Calculated properties

zinc-blende GeSi (space group F-43m, cubic), Fᵢ, ordered model, charge -1, no free-carrier scattering, 1e20 defects/cm³ / HSE06 (partly with r2SCAN force constants) + T-matrix and Boltzmann transport (remark: the same calculation in r2SCAN missed its lab check on dopants that give free carriers; the real, disordered material conducts heat much less well) / lattice thermal conductivity κL at 300 K for a boundary mean free path of 20 nm 9.42 W/m-K / lattice thermal conductivity κL at 300 K for a boundary mean free path of 100 nm 22.8 W/m-K / lattice thermal conductivity κL at 300 K for a boundary mean free path of 1000 nm 49.4 W/m-K
monoclinic hafnia (space group P2₁/c, monoclinic), Mo(Hf), charge +2, no free-carrier scattering, averaged over directions / r2SCAN + T-matrix and Boltzmann transport (remark: this method missed its lab check on dopants that give free carriers; the defect's scattering is probably a little low; the host's anharmonic force constants fit less well than usual) / phonon thermal conductivity at 300 K and a defect density of 1 × 10¹⁷ cm⁻³ 13.0 W/m-K / κL at 300 K with 1 × 10¹⁸ defects/cm³ 13.0 W/m-K / phonon thermal conductivity at 300 K and a defect density of 1 × 10¹⁹ cm⁻³ 12.9 W/m-K / lattice contribution to the thermal conductivity at 300 K with 1 × 10²⁰ defects per cm³ 11.7 W/m-K / lattice thermal conductivity at 300 K for a defect concentration of 1 × 10²¹ cm⁻³ 7.45 W/m-K
indium gallium zinc oxide (space group R3m, rhombohedral), Fe(Zn), ordered model, charge +2, 4 unpaired electrons, no free-carrier scattering, 1e20 defects/cm³, averaged over directions / HSE06 (partly with r2SCAN force constants) + T-matrix and Boltzmann transport (remark: the same calculation in r2SCAN missed its lab check on dopants that give free carriers; leaves out scattering by the defect's spin or reorientation; the real, disordered material conducts heat much less well) / phonon thermal conductivity at 300 K with the defect's mass mismatch but unchanged force constants 25.3 W/m-K
monoclinic zirconium dioxide (space group P2₁/c, monoclinic), Sn(Zr), neutral, averaged over directions / PBEsol (partly with r2SCAN force constants) + T-matrix and Boltzmann transport (remark: the same calculation in r2SCAN missed its lab check; the host's anharmonic force constants fit less well than usual) / phonon thermal conductivity at 300 K and a defect density of 1 × 10¹⁷ cm⁻³ 10.7 W/m-K / κL at 300 K with 1 × 10¹⁸ defects/cm³ 10.7 W/m-K / phonon thermal conductivity at 300 K and a defect density of 1 × 10¹⁹ cm⁻³ 10.7 W/m-K / lattice contribution to the thermal conductivity at 300 K with 1 × 10²⁰ defects per cm³ 10.1 W/m-K / lattice thermal conductivity at 300 K for a defect concentration of 1 × 10²¹ cm⁻³ 7.55 W/m-K
alpha-beryllium oxide, Sb(Be), charge +1, no free-carrier scattering, 1e20 defects/cm³, averaged over directions / HSE06 (partly with r2SCAN force constants) + T-matrix and Boltzmann transport (remark: the same calculation in r2SCAN missed its lab check on dopants that give free carriers; the defect's scattering is probably a little low) / lattice thermal conductivity κL at 300 K for a boundary mean free path of 20 nm 39.8 W/m-K / lattice thermal conductivity κL at 300 K for a boundary mean free path of 100 nm 75.8 W/m-K / lattice thermal conductivity κL at 300 K for a boundary mean free path of 1000 nm 102 W/m-K
aluminum antimonide (space group F-43m, cubic), Sn(Al), charge +1, no free-carrier scattering, 1e20 defects/cm³ / PBEsol (partly with r2SCAN force constants) + T-matrix and Boltzmann transport (remark: the same calculation in r2SCAN missed its lab check on dopants that give free carriers; the defect's scattering is probably a little low) / LTC at 300 K with the defect modelled solely by changes in interatomic force constants 36.6 W/m-K
zinc-blende indium arsenide (space group F-43m, cubic), B(In), neutral, 1e20 defects/cm³ / HSE06 (partly with r2SCAN force constants) + T-matrix and Boltzmann transport (remark: the same calculation in r2SCAN missed its lab check) / phonon thermal conductivity at 300 K with the defect's mass mismatch but unchanged force constants 21.1 W/m-K / LTC at 300 K with the defect modelled solely by changes in interatomic force constants 19.3 W/m-K
C (space group Fd-3m), Y on C's site, neutral, 1 unpaired electron / PBEsol (partly with r2SCAN force constants) + T-matrix and Boltzmann transport (remark: the same calculation in r2SCAN missed its lab check; leaves out scattering by the defect's spin or reorientation; rough, as it's largely extrapolated to long waves; from a small supercell, whose images affect the defect strongly; rough, as an atom is too loosely held to be harmonic; rough, as its distortion may be an artifact of one k-point) / lattice thermal conductivity at 300 K for a defect concentration of 1 × 10²¹ cm⁻³ 56.0 W/m-K
4H-silicon carbide (space group P6₃mc, hexagonal), Zn(Si), 4H polytype, hexagonal (h) Si site, neutral, 2 unpaired electrons, averaged over directions / r2SCAN + T-matrix and Boltzmann transport (remark: this method missed its lab check; leaves out scattering by the defect's spin or reorientation; rough, as it's largely extrapolated to long waves; rough, as its electronic state depends on the k-points) / lattice thermal conductivity at 300 K for a defect concentration of 1 × 10²¹ cm⁻³ 68.4 W/m-K
bixbyite indium(III) oxide (space group Ia-3, cubic), Co(In), S6-symmetric In site, neutral, 1e20 defects/cm³ / PBEsol (partly with r2SCAN force constants) + T-matrix and Boltzmann transport (remark: the same calculation in r2SCAN missed its lab check) / lattice thermal conductivity κL at 300 K for a boundary mean free path of 20 nm 3.43 W/m-K / lattice thermal conductivity κL at 300 K for a boundary mean free path of 100 nm 5.73 W/m-K / lattice thermal conductivity κL at 300 K for a boundary mean free path of 1000 nm 9.65 W/m-K
tetragonal rutile tin dioxide, Na(Sn), charge -3, no free-carrier scattering, 1e20 defects/cm³, averaged over directions / PBEsol (partly with r2SCAN force constants) + T-matrix and Boltzmann transport (remark: the same calculation in r2SCAN missed its lab check on dopants that give free carriers; the change in the bonds probably reaches beyond the atoms calculated) / phonon thermal conductivity at 300 K with the defect's mass mismatch but unchanged force constants 33.2 W/m-K
alpha-aluminum oxide, P(O), charge +5, P relaxed off the site, like an interstitial beside a vacancy, no free-carrier scattering, 1e20 defects/cm³, averaged over directions / r2SCAN + T-matrix and Boltzmann transport (remark: this method missed its lab check on dopants that give free carriers) / phonon thermal conductivity at 300 K with the defect's mass mismatch but unchanged force constants 38.4 W/m-K
wurtzite zinc oxide, V_O, charge +2, no free-carrier scattering, 1e20 defects/cm³ / r2SCAN + T-matrix and Boltzmann transport (remark: this method missed its lab check on dopants that give free carriers; the defect's scattering is probably a little low; a lower structure may have been missed; this charge state may not be the stable one) / lattice thermal conductivity perpendicular to the c axis at 300 K 26.4 W/m-K / lattice thermal conductivity along the c axis at 300 K 29.3 W/m-K
monoclinic gallium(III) oxide, V_O, threefold (two octahedral Ga neighbors) O site, neutral, 1e20 defects/cm³, axes b < c < a / HSE06 (partly with r2SCAN force constants) + T-matrix and Boltzmann transport (remark: the same calculation in r2SCAN missed its lab check; a lower structure may have been missed; this charge state may not be the stable one) / lattice thermal conductivity κ_lat in the [100] direction at 300 K 10.3 W/m-K / phonon thermal conductivity in the b direction at 300 K 16.3 W/m-K / κ_lat normal to the ab plane at 300 K 14.0 W/m-K
zinc-blende aluminum phosphide (space group F-43m, cubic), Be(Al), charge -1, no free-carrier scattering / PBEsol (partly with r2SCAN force constants) + T-matrix and Boltzmann transport (remark: the same calculation in r2SCAN missed its lab check on dopants that give free carriers; the defect's scattering is probably a little low) / phonon thermal conductivity at 300 K and a defect density of 1 × 10¹⁷ cm⁻³ 82.6 W/m-K / κL at 300 K with 1 × 10¹⁸ defects/cm³ 82.4 W/m-K / phonon thermal conductivity at 300 K and a defect density of 1 × 10¹⁹ cm⁻³ 80.6 W/m-K / lattice contribution to the thermal conductivity at 300 K with 1 × 10²⁰ defects per cm³ 68.3 W/m-K / lattice thermal conductivity at 300 K for a defect concentration of 1 × 10²¹ cm⁻³ 38.6 W/m-K
boron nitride (space group F-43m, cubic), Siᵢ, neutral, 1e20 defects/cm³ / PBEsol (partly with r2SCAN force constants) + T-matrix and Boltzmann transport (remark: the same calculation in r2SCAN missed its lab check; from a small supercell, whose images affect the defect strongly) / lattice thermal conductivity κL at 300 K for a boundary mean free path of 20 nm 48.8 W/m-K / lattice thermal conductivity κL at 300 K for a boundary mean free path of 100 nm 99.1 W/m-K / lattice thermal conductivity κL at 300 K for a boundary mean free path of 1000 nm 146 W/m-K
GaAs, Br substitutional on As, [defect] = 1×10²⁰ cm⁻³, q = +2, ignoring scattering from mobile carriers / PBEsol (partly with r2SCAN force constants) + T-matrix and Boltzmann transport (remark: the same calculation in r2SCAN missed its lab check on dopants that give free carriers; the defect's scattering is probably a little low) / LTC at 300 K with the defect modelled solely by changes in interatomic force constants 22.0 W/m-K
wurtzite aluminum nitride (space group P6₃mc, hexagonal), Ir(Al), charge +2, no free-carrier scattering, 1e20 defects/cm³, averaged over directions / HSE06 (partly with r2SCAN force constants) + T-matrix and Boltzmann transport (remark: the same calculation in r2SCAN missed its lab check on dopants that give free carriers; from a small supercell, whose images affect the defect strongly) / phonon thermal conductivity at 300 K with the defect's mass mismatch but unchanged force constants 120 W/m-K
wurtzite InN (space group P63mc), Zn on In's site, charge -1, no free-carrier scattering, 1e20 defects/cm³, averaged over directions / PBEsol (partly with r2SCAN force constants) + T-matrix and Boltzmann transport (remark: the same calculation in r2SCAN missed its lab check on dopants that give free carriers; the defect's scattering is probably a little low; the host's gap nearly or wholly closes in this functional) / LTC at 300 K with the defect modelled solely by changes in interatomic force constants 85.5 W/m-K
silicon-I, Feᵢ, neutral, 2 unpaired electrons / HSE06 (partly with r2SCAN force constants) + T-matrix and Boltzmann transport (remark: the same calculation in r2SCAN missed its lab check; leaves out scattering by the defect's spin or reorientation; from a small supercell, whose images affect the defect strongly) / phonon thermal conductivity at 300 K and a defect density of 1 × 10¹⁷ cm⁻³ 174 W/m-K / κL at 300 K with 1 × 10¹⁸ defects/cm³ 171 W/m-K / phonon thermal conductivity at 300 K and a defect density of 1 × 10¹⁹ cm⁻³ 153 W/m-K / lattice contribution to the thermal conductivity at 300 K with 1 × 10²⁰ defects per cm³ 96.7 W/m-K / lattice thermal conductivity at 300 K for a defect concentration of 1 × 10²¹ cm⁻³ 40.4 W/m-K
wurtzite gallium nitride (space group P6₃mc, hexagonal), Br(N), charge +2, no free-carrier scattering, 1e20 defects/cm³, averaged over directions / HSE06 (partly with r2SCAN force constants) + T-matrix and Boltzmann transport (remark: the same calculation in r2SCAN missed its lab check on dopants that give free carriers; the defect's scattering is probably a little low) / LTC at 300 K with the defect modelled solely by changes in interatomic force constants 126 W/m-K
zinc-blende InP (space group F-43m), C on In's site, neutral, 1 unpaired electron, C relaxed off the site / r2SCAN + T-matrix and Boltzmann transport (remark: this method missed its lab check; leaves out scattering by the defect's spin or reorientation) / phonon thermal conductivity at 300 K and a defect density of 1 × 10¹⁷ cm⁻³ 63.9 W/m-K / κL at 300 K with 1 × 10¹⁸ defects/cm³ 61.2 W/m-K / phonon thermal conductivity at 300 K and a defect density of 1 × 10¹⁹ cm⁻³ 46.3 W/m-K / lattice contribution to the thermal conductivity at 300 K with 1 × 10²⁰ defects per cm³ 21.5 W/m-K / lattice thermal conductivity at 300 K for a defect concentration of 1 × 10²¹ cm⁻³ 8.73 W/m-K
beta-silicon nitride (space group P6₃/m, hexagonal), Liᵢ, charge +1, no free-carrier scattering, 1e20 defects/cm³ / PBEsol (partly with r2SCAN force constants) + T-matrix and Boltzmann transport (remark: the same calculation in r2SCAN missed its lab check on dopants that give free carriers; the defect's scattering is probably a little low; this method makes the pure crystal's conductivity far too high; rough, as an atom is too loosely held to be harmonic) / lattice thermal conductivity perpendicular to the c axis at 300 K 97.6 W/m-K / lattice thermal conductivity along the c axis at 300 K 226 W/m-K
cubic BAs (space group F-43m), C on B's site, neutral, 1 unpaired electron, 1e20 defects/cm³ / HSE06 (partly with r2SCAN force constants) + T-matrix and Boltzmann transport (remark: the same calculation in r2SCAN missed its lab check; leaves out scattering by the defect's spin or reorientation; rough, as its electronic state depends on the k-points; the force constants are rough) / lattice thermal conductivity κL at 300 K for a boundary mean free path of 20 nm 21.6 W/m-K / lattice thermal conductivity κL at 300 K for a boundary mean free path of 100 nm 68.0 W/m-K / lattice thermal conductivity κL at 300 K for a boundary mean free path of 1000 nm 160 W/m-K
zinc-blende GaP (space group F-43m), Y on Ga's site, neutral, 1e20 defects/cm³ / HSE06 (partly with r2SCAN force constants) + T-matrix and Boltzmann transport (remark: the same calculation in r2SCAN missed its lab check; from a small supercell, whose images affect the defect strongly) / lattice thermal conductivity κL at 300 K for a boundary mean free path of 20 nm 6.29 W/m-K / lattice thermal conductivity κL at 300 K for a boundary mean free path of 100 nm 12.7 W/m-K / lattice thermal conductivity κL at 300 K for a boundary mean free path of 1000 nm 21.2 W/m-K
rock-salt magnesium oxide, Znᵢ, charge +2, no free-carrier scattering, 1e20 defects/cm³ / PBEsol (partly with r2SCAN force constants) + T-matrix and Boltzmann transport (remark: the same calculation in r2SCAN missed its lab check on dopants that give free carriers; the defect's scattering is probably a little low) / lattice thermal conductivity κL at 300 K for a boundary mean free path of 20 nm 13.9 W/m-K / lattice thermal conductivity κL at 300 K for a boundary mean free path of 100 nm 19.8 W/m-K / lattice thermal conductivity κL at 300 K for a boundary mean free path of 1000 nm 24.6 W/m-K